DFT results

Ag5CuSn2 (space group Pm) | PBE | shortest Ag nearest-neighbour distance 2.864 Å | longest Ag–neighbour distance in the first coordination sphere 3.081 Å